interstitial H near the interface of SiO2 on Ge(001), 1.0 Å into the amorphous SiO2 from interface 2, bonded to 1 O at charge +1, bonded to 1 Ge at charge -1; HISS (remark: one site in one model; shallow levels aren't counted; its rebonding leaves an atom further out short of a bond; its depth differs with its charge); preferred charge state for a Fermi level at the Ge valence-band edge: 1 e; defect charge state with the Fermi level at the Ge conduction band edge: -1 e